DFT results

PBEsol predicts that Ga1 Mn6 Sn4 Zn1 (P6/mmm, No. 191) has a mean density of states in a window of roughly ±0.4 eV centred on EF of 0.936 states/eV per atom, a spin polarization near EF of -7.52 %, a polycrystalline shear modulus in the Voigt-Reuss-Hill approximation of 55.83 GPa, a Young's modulus E in the Hill approximation of 138.2 GPa, an elastic stiffness constant C11 of 146.5 GPa and an elastic stiffness constant C12 of 60.51 GPa.
r2SCAN predicts that C6 Ta5 V1 (P-3m1, No. 164) has a mean density of states in a window of roughly ±0.4 eV centred on EF of 0.343 states/eV per atom.